First-principles data

DFT (PBEsol) run on HfZr3Mo2Ge4 [No. 38] finished: electronic density of states near the Fermi level (within about 0.4 eV) = 0.376 states/eV per atom, formation energy referenced to the P4/mbm phases of Hf2MoGe2 and Zr2MoGe2 = -0.372 meV per atom
DFT (PBEsol) run on Ru3CoNi2Al6 [No. 38], Ag-on-Ru substitution (next to 8 Al, 2 Co, 1 Ni and 3 Ru), 1 in 6 finished: electronic density of states near the Fermi level (within about 0.4 eV) = 0.393 states/eV per atom
DFT (PBEsol) run on La2CoSi [No. 160], Gd-on-La substitution (site 1 of 2), 1 in 14 finished: electronic density of states near the Fermi level (within about 0.4 eV) = 1.230 states/eV per atom, spin polarization P close to the Fermi level = -0.36 %, net μ_spin per cell = 7.181 Bohr magnetons, max. atomic spin moment ms = 7.017 Bohr magnetons
DFT (PBEsol) run on SrMg2In9 [No. 123], neutral Mg on the In site (site 4 of 4), 24-atom cell finished: electronic density of states near the Fermi level (within about 0.4 eV) = 0.442 states/eV per atom
DFT (LDA) run on Cu2NiZnTe4 [No. 121], Se-on-Te substitution, 1 in 16 finished: electronic density of states near the Fermi level (within about 0.4 eV) = 0.710 states/eV per atom
DFT (PBEsol) run on MgScCu2Ga2 [No. 164] finished: electronic density of states near the Fermi level (within about 0.4 eV) = 0.422 states/eV per atom
N12 run on Mn2CrCo6Ge3 [No. 12] finished: electronic density of states near the Fermi level (within about 0.4 eV) = 0.603 states/eV per atom, spin polarization P close to the Fermi level = 54.07 %, max. atomic spin moment ms = 2.978 Bohr magnetons
DFT (PBEsol) run on NiAl2 [No. 139], Zn-on-Al substitution (10-fold site), 1 in 20 finished: electronic density of states near the Fermi level (within about 0.4 eV) = 0.399 states/eV per atom